DFT results

[ωB97M-V/SMD//B3LYP-D4] the second transition state in the aqueous cleavage of the Sc-O bond of Sc(OH)2(H2O)-OSc(OH)2(H2O) (a cluster model of Sc2O3) by HF with H3O⁺, 3 further explicit waters, etchant at 1 mol/L, its parts already together, a path on which the metal first binds the new group; at this point: Sc-O breaks: Sc-O Wiberg bond order (bond to the leaving group) = 0.10
[ωB97M-V/SMD//B3LYP-D4] third intermediate of the wet etch of Sc₂O₃ by aqueous HF₂⁻, for cleavage of the Sc-O bond of the cluster ScCl₂(H₂O)-OSc(OH)₂(H₂O), 3 further explicit waters, etchant at 1 mol/L, a path on which the metal first binds the new group; at this point: with the bond whole and a new group other than water on the metal: Sc-O Wiberg bond order (bond to the leaving group) = 0.21, intrinsic atomic orbital charge on the central Sc = 1.20 e, intrinsic atomic orbital charge on the leaving O = -0.70 e